Simulation summary

At the r2SCAN level, a Tb3Co2Ge3(010) slab (space group Cmcm) shows a work function of 2.85 eV.

At the r²SCAN+rVV10 level, Ge3SbAs2 (space group C2/m) shows a net magnetic moment of 0.00 μB/atom.